a-InGaZnO4 cooled at a rate of 3 × 10¹² K/s, O atom (bonded to 1 In and 3 Ga; 3.70 Å from the defect) at an O vacancy (charge +2; the missing O was bonded to 3 In and 1 Zn; nearest metals In at 2.2 Å, In at 2.3 Å, In at 2.6 Å, Zn at 2.7 Å and Ga at 3.1 Å); r2SCAN (remark: such values missed their lab check; a learned potential made the glass); ¹⁷O QCC (C_Q): -2.76 MHz; electric field gradient asymmetry parameter: 0.15
amorphous multicomponent oxide with In, Ga and Zn cations in a mole ratio of 3:1:1, O atom (bonded to 3 In and 1 Ga; 1.86 Å from the defect) at an O vacancy (charge +2; the missing O was bonded to 2 In and 1 Ga; nearest metals Ga at 1.9 Å, In at 2.2 Å, In at 2.2 Å, In at 3.4 Å and In at 3.8 Å); LAK on r2SCAN geometries (remark: such values missed their lab check; a learned potential made the glass; includes a lasting rearrangement of the glass); ¹⁷O QCC (C_Q): 2.95 MHz